Computed values

Crystal & Case & Functional & Remark & Hf 4f7/2 core-level binding energy (CLBE, from the surface's pre-adsorption vacuum level, aligned to one measured peak) [eV] \\
\hline
bare monoclinic-phase HfO$_2$ (001) substrate & surface Hf atom (bonded to 6 O, and to Cl of the adsorbate; 1.1 Å below the adsorbate-free surface's top heavy atom) beside reacted AlCl3 (split into AlCl2 (on Hf and O) and Cl (on Hf)), coverage 0.95 per nm² & PBEsol ΔSCF on r2SCAN+rVV10 geometries & its lab check passed, but had no case like this; the surface is metastable, as it has a lower form; its calibration, in a metal, may not carry over; other products may be lower; less sure for a transition metal in a compound & 21.91 \\